Crystal  Symmetry  Theory  Result
Sr9Ag3Ir8O36  R3  r2SCAN  density 6.39 g/cc; cohesion energy 4.78 eV atom⁻¹
cubic PtCoMnGe  F4̄3m, #216  r2SCAN  density 11.53 g/cc; decomposition energy ΔEd (compound minus competing phases) 90 meV atom⁻¹; cohesion energy 4.74 eV atom⁻¹; density of states at the Fermi level 0.20 per eV per atom